DFT results

## gaseous BOF2, name: difluorooxoboron
ωB97M-V//ωB97X-D3(BJ) results
weight of O-centered 2p orbitals in the vertical-ionization hole orbital: 84 %
weight of F-centered 2p orbitals in the vertical-ionization hole orbital: 12 %
r.m.s. radius of the orbital that loses an electron on vertical ionisation: 1.1 angstrom

## amorphous InGaZnO4 of low density (5.53 g/cm³), O atom (bonded to 2 In and 1 Zn; 3.32 Å from the defect) at an O vacancy holding one H (charge -1; as H on metal; the missing O was bonded to 4 In; nearest metals In at 1.9 Å, In at 2.0 Å, In at 2.5 Å, In at 2.7 Å and Ga at 3.6 Å)
HSE06 on r2SCAN geometries results
remark: such values missed their lab check; a learned potential made the glass; metals trap two of the electrons, and in HSE06 such forms are almost never as stable as charge +1; includes a lasting rearrangement of the glass
C_Q (e²qQ/h) of ¹⁷O: 4.88 MHz

## amorphous SiO2 film surface with an areal OH density of 4.1/nm², reaction [C7H17NO2Si]H* + MoCl5 → [C7H17NO2Si]MoCl4* + HCl at a full inhibitor layer of (3-aminopropyl)triethoxysilane (bound by APTES + H* → SiC7H18NO2* + C2H6O; 1.4 per nm²), less one molecule per cell,, 1.45 nm² supercell, gas pressure 10 Pa
transition-state theory on HSE06-D3(BJ)//r2SCAN+rVV10 results
remark: not checked against measurements; an unconfirmed saddle; one patch of a glass that a learned potential made; the slab has a lower form; with estimated vibrations
log10 of the rate constant from the adsorbed state in s⁻¹ at 400 °C: 1.5

## the gas-phase oxygen transfer RhCp + N2O → RhOCp + N2
PBE0-D3(BJ)//ωB97X-D3(BJ) results
remark: the same calculation in ωB97M-V missed its lab check on transition metals' reaction enthalpies
H(products) − H(reactants) at 298 K: -227.5 kJ mol⁻¹

## Mo((CH3)3CN)2(N(CH3)2)2 adsorbed on Mo(110) precovered with 4.6 NH per nm², 1.75 nm² cell
RPBE//rev-vdW-DF2 results
remark: the same calculation in rev-vdW-DF2 missed its lab check on clean surfaces
binding energy to the surface (negative if bound): 1.00 eV
adsorption energy relative to that on the clean surface (positive = destabilized): 1.44 eV

## gallium zinc oxide (amorphous, 1 Ga per 5 Zn), nearest metal to an H on metal at an O vacancy holding one H (charge -1; with two electrons trapped on metals)
LAK on r2SCAN geometries results
remark: such values missed their lab check; a learned potential made the glass; some sites may ionize in a larger cell; most sites are probably less stable than at charge +1
⁶⁷Zn nuclear quadrupole coupling constant C_Q (mean absolute value, 5 sites with Zn in that position): 18.7 MHz
5-site minimum of the magnitude of C_Q = eQV_zz/h for Zn-67 where the atom in question is Zn: 11.0 MHz
greatest magnitude of C_Q = e²qQ/h for ⁶⁷Zn among 5 sites where the species is Zn: 25.8 MHz
1σ variation over 5 Zn sites in the unsigned ⁶⁷Zn NMR quadrupolar coupling C_Q: 6.0 MHz

## N1 Ti2 in P4_2/mnm, bound F–vacancy pair, with the vacancy on the Ti site,, F coordination: 5 Ti + 2 N
DFT-r2SCAN results
partial charge on fluorine from Bader analysis: -0.84 e
volume of the F atom's Bader basin: 10.2 Å3

## bare Ru(0001), reaction Hf(MeCp)2Me(OMe) → C14H19HfO* + H* (by C-H scission; Hf(MeCp)2Me(OMe) = methoxo(methyl)bis(methylcyclopentadienyl)hafnium) at a full inhibitor layer of acetic acid (bound by AcOH → C2H3O2* + ½ H2; 7.6 per nm²), less one molecule per cell,, 1.57 nm² cell, gas at 10 Pa
transition-state theory on rev-vdW-DF2//r2SCAN+rVV10 results
remark: not checked against measurements; a product has no bond to the surface, and might desorb; assumes that the H is carried off; with estimated vibrations
log10(r_net / s⁻¹) per site at 150 °C, competing reactions neglected: -21.0
log10(r_net / s⁻¹) per site at 250 °C, competing reactions neglected: -17.9
log10(r_net / s⁻¹) per site at 350 °C, competing reactions neglected: -15.7

## amorphous Ta2O5 with 4.7 OH per nm², reaction BuPO3H2 → PC4H10O3* + H* (BuPO3H2 = butylphosphonic acid), 1.27 nm² cell, gas at 10 Pa
transition-state theory on r2SCAN+rVV10 results
remark: this method missed its lab check on sticking probabilities; a higher saddle may lie on the way; no saddle was found; one patch of a glass that a learned potential made; the product can fall back, so it assumes a further step that takes 1 s; the slab has a lower form
log10(r_net / s⁻¹) per site at 150 °C, competing reactions neglected: 4.3
log10(r_net / s⁻¹) per site at 250 °C, competing reactions neglected: 4.3
log10(r_net / s⁻¹) per site at 350 °C, competing reactions neglected: 3.7
log10(r_net / s⁻¹) per site at 450 °C, competing reactions neglected: 1.1

## monoclinic HfO2 in P21/c, interstitial H next to interstitial N, charge 0
DFT-r2SCAN results
atoms-in-molecules (AIM) charge of one oxygen atom 1.7 Å from the defect's center: -0.88 e
O QTAIM charge (single atom, 2.3 Å from the defect centre, lower-valued of 2 site types there): -1.37 e
partial charge q from Bader analysis of one O atom 2.3 Å away from the defect center, the higher in signed value of 2 types there: -1.29 e
atoms-in-molecules (AIM) charge of one hafnium atom 2.3 Å from the defect's center: 2.63 e
atoms-in-molecules (AIM) charge of one oxygen atom 2.5 Å from the defect's center: -1.36 e
atoms-in-molecules (AIM) charge of one hafnium atom 2.5 Å from the defect's center: 2.62 e

## chlorine-covered silicon (001)-2×1 surface with its in-plane lattice parameter changed by +3.0%, reaction SiH4(g) + Cl* → H* + SiH3Cl(g) (exchange with a surface group; the two bonds swap partners) at a surface Si atom, 2.51 nm² surface cell
ωB97M-V//r2SCAN+rVV10 with a CCSD(T) cluster correction results
remark: not checked against measurements
energy barrier measured from the adsorbed state: 1.61 eV
ETS relative to separated reactants: 1.46 eV
reverse barrier from the adsorbed products: 1.70 eV
max(Ej − Ei) over all states i and later states j of the reaction path, including the desorbed state: 1.61 eV

## gaseous CHFClBr⁺, doublet, cation of: bromochlorofluoromethane
ωB97X-D3(BJ) results
Hirshfeld spin population on the H atom: 0.00
Hirshfeld spin population on the F atom: 0.00
Hirshfeld spin population on the Cl atom: 0.35
Hirshfeld spin population on the Br atom: 0.64